First-principles data

formula; space group; case; functional; remark; result
AgCdGaTe3; C222_1; V_Ag^0; r2SCAN+rVV10; -; vacancy-induced Δμ_tot 0.00 μ_B
LiSr7Al16Si16O64; P1; -; DFT (PBEsol); -; heat of formation -3.0 eV atom⁻¹
Ti2WO6; P2_1/c; -; HSE06 hybrid DFT; -; "theoretical smallest direct band-gap energy Eg,dir 0.42 eV; theoretical Eg (with SOC) 0.41 eV"
PtTe; R-3m; -; vdW-DF-cx; -; net magnetic moment μ 0.0 μ_B/atom
Rb2Sn2Te3; C2/c; -; r2SCAN+rVV10; -; "volumetric mass density 4.78 g cm⁻³; energy relative to the most stable decomposition products 57 meV per atom; crystal binding energy relative to isolated atoms 3.00 eV atom⁻¹"
Ba24Sr11YbO36; Pmmm; no spin; r2SCAN0; -; average volume per atom 20 A^3/atom
BiV3O9; C222_1; -; r2SCAN meta-GGA; -; theoretical VBM–CBM gap 2.9 eV
Ba7Sr8BiO2(O2)15; P1; -; r2SCAN meta-GGA; the magnetic order is undecided; net magnetic moment μ 0.0 μ_B/atom
YNi3Si2; C2/m; -; r2SCAN meta-GGA; -; average volume per atom 14 A^3/atom
Mg2AsN3; Cmc2_1; -; r2SCAN meta-GGA; -; "depth of the in-gap state of the self-trapped hole 0.90 eV; energy gain upon hole self-trapping 0.11 eV"
La4Zn2O; I4/mmm; (103) surface; r2SCAN+rVV10; -; E_surf 1.1 J/m²
KAg2In3; P6/mmm; -; r2SCAN meta-GGA; -; bulk modulus B0 44 GPa
MgHf2Ni9; P4/mmm; (113) surface; r2SCAN meta-GGA; -; E_surf 2.2 J/m²
LiC5O4NH8; P1; -; r2SCAN meta-GGA; -; ε_elec from r2SCAN 2.52
V16AsSe15; Cm; -; HSE06 hybrid DFT; -; theoretical VBM–CBM gap 0.4 eV
CuPS3; P4_2/mnm; (101) surface; RPBE; relaxed again to an a axis 8% longer than its try's; H adsorption energy (RPBE) 0.73 eV
CdIn2SnAs4; I-42m; -; r2SCAN+rVV10; -; "volumetric mass density 5.63 g cm⁻³; energy relative to the most stable decomposition products 1 meV per atom; crystal binding energy relative to isolated atoms 3.06 eV atom⁻¹"
Cd3ZnS4; Pmn21; -; HSE06 hybrid DFT; -; "theoretical smallest direct band-gap energy Eg,dir 2.38 eV; volumetric mass density 4.59 g cm⁻³; energy relative to the most stable decomposition products 5 meV per atom"
SrLa2O4; Pnma; -; HSE06 hybrid DFT; -; theoretical VBM–CBM gap 4.7 eV
Eu3H; P63/mcm; (30-31) surface; r2SCAN meta-GGA; -; E_surf 0.6 J/m²
Ni3GaSn2; P6/mmm; -; r2SCAN meta-GGA; -; theoretical VBM–CBM gap 0.0 eV
CdGa4Sb4S; Cm; (11-4) surface; HSE06, as a correction to r2SCAN+rVV10; -; "E_vac − E_VBM (HSE06) 4.90 eV; depth of the HSE06 conduction band edge below the vacuum level at the most stable surface 3.80 eV"
LaRhGe3; I4mm; -; r2SCAN meta-GGA; -; "volumetric mass density 7.69 g cm⁻³; energy relative to the most stable decomposition products -55 meV per atom; crystal binding energy relative to isolated atoms 5.00 eV atom⁻¹; density of states at the Fermi level 0.31 per eV per atom"
MgBe2Te3; Cc; -; r2SCAN meta-GGA; -; ε_elec from r2SCAN 6.28